Computed values

[r2SCAN, on the structure from r2SCAN, of the electrons alone, at long wavelengths] CuVMo3S8 (space group Pnma): r2SCAN refractive index = 3.613, birefringence calculated with r²SCAN = 1.306